DFT results

r²SCAN gives a neutral vacant sulfur site (Va_{S}) in Cu2GeTe2S (space group Imm2) a total magnetic moment difference (cell with one vacancy minus perfect cell) of 0.00 Bohr magnetons. r²SCAN gives VAl24Y7O48 (space group P1) a crystal density of 4.09 g cm⁻³, a formation energy with respect to competing phases of 57 meV per atom and a cohesive energy of the solid of 6.59 eV atom⁻¹. r²SCAN gives Ag2BaGe2 (space group I4/mmm) an E_form of -0.35 eV atom⁻¹. r²SCAN gives Ni6TbSi4 (space group P-6m2) a crystal density of 7.56 g cm⁻³, a formation energy with respect to competing phases of 4 meV per atom and a total DOS at the Fermi energy of 0.51 per eV per atom. r²SCAN gives BaAl2Si2 (space group I4/mmm) a modulus of rigidity of 25 GPa and a Young modulus of 65 GPa. HSE gives LaCuW2O8 (space group P-1) a calculated minimum vertical gap between the valence and conduction bands of 2.98 eV, a calculated band gap in the presence of spin-orbit coupling of 2.88 eV, a crystal density of 7.05 g cm⁻³ and a formation energy with respect to competing phases of 10 meV per atom. r²SCAN gives Nb2Ti3B6 (space group Cmmm) a modulus of rigidity of 213 GPa and a Young modulus of 497 GPa. r²SCAN gives TaBO4 (space group I41/amd) an E_form of -2.93 eV atom⁻¹. r2SCAN+rVV10 predicts that a HfCuNaSe3(100) slab (space group Pnma) has an ionisation potential from a semi-local functional of 3.48 eV and an EA (semi-local DFT) of 2.93 eV. HSE gives Hg2PbI6 (space group C2/c) a calculated minimum vertical gap between the valence and conduction bands of 2.76 eV and a calculated band gap in the presence of spin-orbit coupling of 2.19 eV. r2SCAN+U predicts that a FeCuAg2O4(110) slab (space group P2/m) has a specific surface energy of 1.09 J/m2. r²SCAN predicts that monoclinic Sn5Cu6 has an E_form of 0.02 eV atom⁻¹. Experimentally, it has a formation enthalpy of -77.4 kJ/mol (η', 298 K). r2SCAN+rVV10 predicts that Nd4Sb3 (space group I-43d) has a crystal density of 7.39 g cm⁻³, a formation energy with respect to competing phases of 9 meV per atom and a total DOS at the Fermi energy of 0.99 per eV per atom. DD-RSH-CAM predicts that Sn2O3 (tin sesquioxide) (space group R-3) has a calculated electronic band gap from the dielectric-dependent range-separated hybrid DD-RSH-CAM of 3.87 eV. r²SCAN gives a Ga3Fe2Mn4(0001) slab (space group P-3m1) a specific surface energy of 1.44 J/m2. r2SCAN, against HSE06's band edges predicts that a nickel-on-gallium substitution (Ni_{Ga}) in monoclinic calcium gallate has a donor ionization energy of 3.67 eV, an acceptor energy level EA measured from the top of the valence band of 2.97 eV and an ionisation energy of the defect's deepest level with respect to the closer band edge of 1.91 eV. r²SCAN gives a Ga2PdTb(021) slab (space group Cmcm) a work function of 3.52 eV. r2SCAN+U gives Mo7TiCr8F48 (space group R-3) a crystal density of 4.14 g cm⁻³ and a formation energy with respect to competing phases of 1 meV per atom. HSE gives PtBi17Y6O36 (space group P1) a calculated bandgap energy of 1.73 eV. r2SCAN+rVV10 predicts that GaYBa2Te5 (space group Cmc21) has an ionisation energy of a hydrogen-like donor of 19.2 meV, a hydrogenic donor radius of 26.2 Å and an ε_static (point-charge screening) of 14.0. HSE gives Al16CaSr7Si16O64 (space group P-3) a calculated bandgap energy of 6.57 eV. r²SCAN gives a dilute Mg solute in Zr4BN3 (space group Pm-3m) a ΔH_sol(Mg on Zr site) of 1.22 eV, a solution energy of Mg on the Zr site at saturation of 1.22 eV and a change in supercell volume on replacing one zirconium atom with magnesium of -1.6 Å^3. r2SCAN+rVV10 gives La3Zn9Al2 (space group Immm) a modulus of rigidity of 39 GPa and a Young modulus of 100 GPa. r²SCAN predicts that an Y3AsTe3(001) slab (space group P21/m) has a H2O adsorption energy ΔE_ads in the molecular state from r2SCAN of -0.94 eV. RPBE predicts that a Ga3Fe3Mn2(001) slab (space group Pmmm) has a RPBE adsorption energy of H of 0.07 eV, a ΔE_CH3* (RPBE) of 1.11 eV and a H adsorption energy minus CH3 adsorption energy (RPBE) of -1.03 eV. r²SCAN predicts that zincblende magnesium sulfide has an ionisation energy of a hydrogen-like donor of 111.7 meV, a hydrogenic donor radius of 10.4 Å and an ε_static (point-charge screening) of 6.2. r2SCAN+rVV10 gives a SnHgCu2Te4(112) slab (space group I-4) a specific surface energy of 0.44 J/m2. r2SCAN+rVV10 gives BiLaLi (space group P63/mmc) an E_form of -0.90 eV atom⁻¹. r2SCANh gives Zn2CaAs2 (space group P-3m1) a magnetic moment per atom of 0.00 μ_B/atom. r²SCAN gives AlNbTa2B8 (space group P6/mmm) an atomic volume of 9.0 Å^3/atom. r2SCAN+rVV10 gives GeSi2S6 (space group C2/c) a modulus of rigidity of 22 GPa and a Young modulus of 53 GPa. r²SCAN predicts that the (041) surface of TiGe2 (space group Cmcm) has a specific surface energy of 1.13 J/m2.